Simulation summary

Formula & Space group & System & Functional & Remark & Result & measured \\
\hline
ordered Al0.5In0.5N & #166 & under uniaxial strain of +1.5% in the [0001] direction & GGA-PBE & - & calculated E_g (direct) 1.720 eV & Al0.5In0.5N (alloy, wurtzite, P63mc): optical gap 2.56 eV (film, sputtered on sapphire, degenerate n-type 10^20-10^21 cm-3, Burstein-Moss shifted) \\
Zn2Ta2O7 & #12 & - & AM05 & - & calculated band gap 3.35 eV & - \\
ordered CdS0.5Te0.5 & #160 & under uniaxial strain of +1% in the [1-100] direction & GGA-PBE & - & energy difference ΔE with respect to the unstrained lattice 0.374 meV atom⁻¹; uniaxial tensile stress (negative in compression) 0.399 GPa & - \\
Pd3Au3Sn2 & #25 & at p = 8 GPa & GGA-PBE & - & calculated band gap 0.00 eV & - \\
Ti8C5 & #166 & at p = 4 GPa & GGA-PBE & - & lattice parameter along the a axis 6.092 Å; lattice parameter c 14.74 Å; ρ 4.657 g/cm³; mean NN distance 2.105 Å; minimum first-shell distance around Ti 2.095 Å; distance from titanium to the furthest atom in its first coordination sphere 2.150 Å & Ti8C5 (trigonal ordered, R-3m) at ambient pressure: a = 6.115, c = 14.9 Å \\
zirconium orthosilicate & #216 & - & GGA-PBE & - & ΔE_f -3.04 eV atom⁻¹ & ZrSiO4 (zircon, I41/amd): formation enthalpy -2023.8 kJ/mol (298 K) \\
B4NPAs2 & #111 & - & r²SCAN & - & m_h* (harmonic average over directions) 0.242 m_e & - \\
Ge2Ga2Te5 & #164 & - & rVV10 & - & average volume per atom 28.6 Å^3/atom & - \\
Ba2F2ClI & #99 & under uniaxial strain of -1% in the [110] direction & GGA-PBEsol & - & mean lateral strain ε_lat 0.351 % & - \\
ScH2F & P4/mmm & - & WC & - & electron band mass 0.98 m_e & - \\
Ge2SiN4 & #122 & - & GGA-PBE & - & average volume per atom 11.0 Å^3/atom & - \\
MnTiCl6 & - & 2D form & GGA-PBEsol & - & electron affinity 5.59 eV & - \\
In3AlGa2N6 & #157 & - & DFT-LDA & - & lattice parameter along the a axis 5.723 Å; lattice parameter c 5.432 Å; ρ 6.411 g/cm³; mean NN distance 1.952 Å & - \\
ordered AlSb0.75As0.25 & #215 & - & MACE-MPA-0+D3(BJ) (machine-learned potential) & - & lowest zone-center optical phonon frequency (negative if imaginary) 68.10 1/cm & - \\
Hf3ZrO8 & I-42m & - & TPSS & doubtful: it includes the strain energy of another functional's geometry & ΔE_f -3.55 eV atom⁻¹ & - \\
PtPdGeSi & #11 & - & optB88-vdW & - & average volume per atom 16.4 Å^3/atom & - \\